DFT results

Crystal & Symmetry & System & Functional & Remark & Result \\
\hline
CoSi & P213 & randomly placed interstitial O atoms, 3.1 per 100 lattice sites, begun with parallel moments & PBEsol & - & mean absolute value of the on-site magnetic moments m_i 0.01 Bohr magnetons; largest absolute magnetic moment on any atom 0.37 Bohr magnetons \\
amorphous Ni3Al (a-Ni3Al) & - & rapid quench from the liquid, moments initialised ferromagnetically & r2SCAN on PBEsol geometries & this functional tends to overestimate metals' moments; a learned potential made the glass & mean absolute magnetic moment per atom 0.13 Bohr magnetons; largest magnitude of a site magnetic moment 0.55 Bohr magnetons \\